{"formula": "α-quartz SiO2(10-10) with 7.6 vicinal silanols per nm², after replacing 5.3 OH per nm² by F", "case": "1.31 nm^2 surface supercell", "xc": "r²SCAN+rVV10", "shift of the vacuum level from the unmodified surface (against the potential deep in the slab) [eV]": 0.45}
{"formula": "monoclinic HfO2", "sg": "P21/c", "case": "complex formed by an O vacancy and S on the O site, charge -2, on the O site with 3 Hf at 2.04 to 2.14 Å, atom: Hf with 5 O at 2.08 to 2.24 Å and 1 S at 2.41 Å, 2.1 Å from the defect", "xc": "PBEsol ΔSCF on r²SCAN geometries", "remark": "such values missed their lab check, which had only other elements; the frozen core may make Hf's shifts 10 to 20% too large; less sure, as charge may have moved towards the hole", "core-level Hf 4f binding-energy shift (relative to the perfect crystal) [eV]": -1.80}
{"formula": "bare Cu(111)", "case": "C atom (bonded to 3 H and C) of intact adsorbed HNEtMe, coverage 1.14 per nm²", "xc": "PBEsol ΔSCF on r²SCAN+rVV10 geometries", "remark": "not checked against measurements; the hole is probably overscreened in this small cell", "core-level C 1s binding-energy shift (relative to C bonded to 3 H and C in gaseous HNEtMe, after adding the adsorbate-free surface's work function) [eV]": -0.86}
{"formula": "zinc blende GaAs", "sg": "F-43m", "case": "complex formed by a Ga vacancy and S on the As site, charge -1, spin 1/2, about Cs symmetry, nucleus: Ga with 4 As at 2.46 to 2.50 Å, 2.47 Å from the atom with the most spin, mean of 2 alike", "xc": "PBEsol on HSE06 geometries", "remark": "the isotropic part lacks core polarization", "isotropic ⁶⁹Ga hyperfine coupling a [MHz]": 38.2, "axial ⁶⁹Ga hyperfine coupling b (A∥ = a + 2b) [MHz]": 8.35}
{"formula": "amorphous oxide with a metal composition of In:Ga:Zn = 4:1:1", "case": "O atom (bonded to 2 In, 1 Ga and 1 Zn; 3.14 Å from the defect) at interstitial H (charge -1; as a hydroxyl; nearest metals Zn at 2.3 Å, In at 2.6 Å, In at 2.6 Å, Zn at 2.9 Å and In at 3.0 Å)", "xc": "LAK on r²SCAN geometries", "remark": "such values missed their lab check; a learned potential made the glass; it may ionize in a larger cell; metals trap two of the electrons, and in HSE06 such forms are almost never as stable as charge +1", "quadrupole coupling C_Q of ¹⁷O [MHz]": -1.47}
{"formula": "protonolysis reaction Nb(CH3)3Cl2(g) + HCOOH(g) → Nb(HCOO)(CH3)3Cl(g) + HCl(g)", "xc": "ωB97M-V//ωB97X-D3(BJ)", "remark": "this method missed its lab check on activation energies; the saddle lies below the separated products", "activation enthalpy at 298 K (from separated reactants, singlet path) [kJ/mol]": 1.4}
{"formula": "amorphous Ga2O3", "case": "O atom (neighbours Ga at 1.80 Å (which has 4 O), Ga at 1.87 Å (4 O), Ga at 2.13 Å (6 O)), non-defective cell, melt-quench realization 8, spectrum broadened by 1 eV, photon energies calibrated using the experimental ZnO peak", "xc": "r²SCAN with a full core hole", "remark": "not checked against measurements; a learned potential made the glass", "peak cross-section of the O K-edge absorption (1st of 2 peaks) [Mb]": 0.87, "peak cross-section of the O K-edge absorption (2nd of 2 peaks) [Mb]": 1.03}
{"formula": "fluorinated wz-ZnO(10-10), 11.9 F nm⁻²", "case": "ligand transfer F* + BI3 → I* + BFI2, which hands I to a top Zn atom (originally bonded to 4 F and 1 O), 1.34 nm^2 surface supercell", "xc": "r²SCAN+rVV10", "remark": "the product has a lower form; the surface is metastable, as it has a lower form", "length of the new I-Zn bond in the product [Å]": 2.69}
{"formula": "(2×2)-O/Ru(0001), 0.25 ML in hcp hollow sites", "case": "band of the symmetric C-H stretch of CH3 bonded to Ru (one mode per cell) at the reacting site after the step InMe3 → InMe2* + Me*, supercell cross-section 1.0 nm²", "xc": "r²SCAN+rVV10", "remark": "such values missed their lab check in r2SCAN+rVV10; the product may have lower forms", "harmonic wavenumber [cm-1]": 2935, "anharmonic wavenumber (Morse estimate) [cm-1]": 2802, "harmonic wavenumber with D in place of H [cm-1]": 2100}
{"formula": "initially bare α-Al2O3(1-102), after adsorbing 0.8 HF per nm²", "case": "1.22 nm² cell", "xc": "r²SCAN+rVV10", "mean Bader charge before the modification (surface Al bonded to 1 F of the added atoms) [e]": 2.58, "mean Bader charge after the modification (surface Al bonded to 1 F of the added atoms) [e]": 2.61, "mean length of the intact back bonds to O before the modification (surface Al bonded to 1 F of the added atoms) [Å]": 1.870, "mean length of the intact back bonds to O after the modification (surface Al bonded to 1 F of the added atoms) [Å]": 1.999}
{"formula": "amorphous In-Ga mixed oxide with a molar In-to-Ga ratio of 1:2", "case": "Ga atom (neighbours O at 1.95, 1.97, 1.98 and 2.12 Å; H at 1.59 Å; nearest metal Ga at 3.02 Å; 1.59 Å from the defect) at an O vacancy holding two H (charge 0; as two H on metals; the missing O was bonded to 3 Ga; nearest metals Ga at 1.9 Å, Ga at 2.3 Å, Ga at 2.4 Å, Ga at 2.9 Å and Ga at 3.0 Å)", "xc": "HSE06 ΔSCF on r²SCAN geometries", "remark": "not checked against measurements; a learned potential made the glass", "core-level Ga 2p binding-energy shift (relative to its element's mean in the defect-free film) [eV]": -0.14}
{"formula": "process SbH2(NiPr2)(g) + e⁻ → SbH(NiPr2)(g) + H⁺(g) + 2e⁻", "xc": "ωB97M-V//ωB97X-D3(BJ)", "remark": "not checked against measurements", "thermochemical threshold energy at 0 K [eV]": 16.05}